DFT results

* baddeleyite-type hafnium oxide, magnesium–titanium complex (Mg_Hf–Ti_Hf): HSE (remark: Mg_Hf–Ti_Hf(-4) may not be converged) magnetic moment (q = -4) 2 Bohr magnetons